Computed values

* surface-fluorinated monoclinic ZrO2(-111) (F coverage: 18.0 atoms/nm²), reaction Zr* + 4 F* + 4 H2(g) → Zr vacancy + ZrH4(g) + 4 HF(g) at a top Zr atom (originally bonded to 6 F; already out on the surface, 6.4 Å from its lattice site), in a rebuilt form of the surface, 1.33 nm² cell: RPBE//r2SCAN+rVV10 (remark: r2SCAN+rVV10 missed its lab check on which materials etch; the surface has many rebuilt forms, and lower ones may exist; the surface is metastable, as it has a lower form) overall reaction energy per atom removed 10.02 eV